First-principles data

With r2SCAN, with a core hole, we obtain for SrY3Pt2As4 (#160) (element: As) an average As 3d5/2 binding energy (core-hole method) of 39.84 eV and a ΔE_B of As 3d5/2 (max − min over sites) of 1.85 eV.